Calculated properties

| Crystal | System | Functional | Remark | ¹⁷O isotropic hyperfine coupling constant [MHz] | Uniaxial hyperfine constant b of the oxygen-17 nucleus (A∥ = a + 2b) [MHz] |
|---|---|---|---|---|---|
| monoclinic HfO2 | Tc-for-Hf substitution, charge -1, spin 1, about C1 symmetry, nucleus: O with 2 Hf at 2.03 to 2.10 Å and 1 Tc at 2.09 Å, 2.09 Å from the atom with the most spin | r2SCAN on HSE06 geometries | in a test radical the isotropic part was over 25% off the all-electron value | -0.42 | -2.60 |